VO in #59 / r2SCAN+U+rVV10 / theoretical least direct gap 2.68 eV
CuP2 in #14 / HSE06 / theoretical least direct gap 1.72 eV / density 4.17 g/cm³ [lab value: density = 4.2 g/cm³]
Na5NpO6 in C2/m / PBE / theoretical band gap 1.32 eV
V2Zn2O7 in #162 / r2SCAN+rVV10 / net magnetic moment 0.00 μB per atom
LuTl2RbF6 in #14 / PBE / formation energy -2.88 eV per atom
CrAsO4 in #113 / r2SCAN+U / net magnetic moment 0.00 μB per atom
ZnTiB2O6 in #148 / HSE06 / theoretical band gap 4.52 eV
Sn6Ru3Ba in #63 / r2SCAN / volume 23.9 Å³ per atom
OsLaI in #164 / r2SCAN+rVV10 / density 7.98 g/cm³ / energy above competing phases 56 meV/atom / cohesive energy 5.66 eV/atom / states at Fermi level 0.43 per eV per atom
Ni2Mn2GeAs in #187 / r2SCAN / net magnetic moment 0.00 μB per atom
Ba3HfRe2O9 in P-3m1 / r2SCAN / largest atomic moment 1.22 μB / magnetisation 0.00 T
La2YCu3O8 in P4/mmm / r2SCAN / density 7.00 g/cm³ / energy above competing phases 63 meV/atom / cohesive energy 5.64 eV/atom